- BaPt$_{2}$Cd$_{4}$ (space group P4$_{2}$/mnm), substitutional zinc on the cadmium site, 1 in 16: DFT-r2SCAN cell parameter a 8.417 Å, c lattice constant 4.438 Å, average nearest-neighbor distance at the 9-coordinate dopant site 2.942 Å, per-atom volume change ΔV/V$_{0}$ -1.086 %
- SrI2-type europium(II) iodide, neutral europium monovacancy, 24-atom cell: DFT-PBEsol mean radial displacement of the defect's first coordination shell (positive outward) 0.051 Å, largest displacement of a host atom 0.195 Å
- LuCuO$_{2}$ (space group P6$_{3}$/mmc), substitutional hafnium on the lutetium site, 1 in 8: DFT-PBEsol (remark: doubtful: the cell's symmetry or starting geometry may have kept it from a lower structure) ΔE$_{sub}$ 1.9 eV
- BaPtBi(11$\bar{2}$0) surface (space group P6$_{3}$/mmc), 9.4 Å film: DFT-r2SCAN surface energy 0.6 J m-2
- BaIr2Sn2 (space group I4/mmm): DFT-r2SCAN electronic density of states near the Fermi level (within about 0.2 eV) 0.308 states/eV per atom
- Cu$_{2}$HgSiS$_{3}$Se (space group Cm): HSE12s+SOC m$_{e}$* 0.20 m_e
- Ni$_{3}$CuAl$_{4}$ (space group Pmmm), substitutional gallium on the aluminum site (next to 8 Ni), 1 in 16: DFT-PBEsol electronic density of states near the Fermi level (within about 0.4 eV) 0.339 states/eV per atom
- TaMoSi (space group Pnma), (100) surface, 10.2 Å film: DFT (LDA) (remark: doubtful: it includes the strain energy of another functional's geometry) surface energy 3.4 J m-2
- La$_{2}$NiCuO$_{6}$(11$\bar{2}$0) surface (space group R$\bar{3}$), 8.2 Å film: DFT-r2SCAN mean nearest-neighbour (NN) spacing 1.973 Å, geometric slab thickness excluding atomic radii 7.475 Å, shortest interatomic distance d$_{min}$ 1.808 Å
- Nb$_{3}$IrPt$_{2}$(110) surface (space group P4/mmm), 6.0 Å film: PET-OMAD-S (machine-learned potential) surface energy 2.6 J m-2
- MnCoGa (space group I4mm): DFT-r2SCAN enthalpy of formation -0.3 eV per atom
- NiCo2S4 (space group Fd-3m), neutral Ni vacancy, 28-atom cell: DFT-r2SCAN mean radial displacement of the defect's first coordination shell (positive outward) 0.026 Å, largest displacement of a host atom 0.032 Å
- MnP-type rhodium monoarsenide(100) surface, 14.1 Å film: DFT-HSE06 (remark: doubtful: it includes the strain energy of another functional's geometry) surface energy 1.6 J m-2
- Ti$_{6}$FeIn$_{2}$ (space group P$\bar{6}$2m): HSE03 electronic density of states near the Fermi level (within about 0.4 eV) 0.845 states/eV per atom
- Rb$_{2}$SiAs$_{2}$ (space group Ibam), neutral silicon monovacancy, 30-atom cell: DFT (LDA) (remark: doubtful) computed largest spacing between adjacent energy levels near the Fermi level 0.201 eV
- full-Heusler HfNi$_{2}$Sn (space group Fm$\bar{3}$m), substitutional scandium on the hafnium site, 1 in 8: r²SCAN+SOC ΔE$_{sub}$ -0.4 eV